First-principles data

At the HSE06-D3//r2SCAN+rVV10 level, F2 on clean AlN(10-10) (coverage 1.08 per nm², reacted: split into 2 × F (on Al), 1 F-F bond opened) (remark: not checked against measurements) shows a reactive adsorption energy from the gas (negative if exothermic) of -6.88 eV.

According to r2SCAN+rVV10 on rev-vdW-DF2 geometries, an ordered monolayer of the alcohol C12H26O (R-OH → RO* + ½ H2, R = dodecyl) on clean Co(0001) (Γ = 5.44 molecules nm⁻², 2/cell) (remark: not checked against measurements) has a per-molecule reaction energy ΔE_r (from the uncoated surface and gaseous reactant, ΔE_r < 0 favorable) of -1.75 eV and a work function of the unfunctionalized surface of 5.12 eV.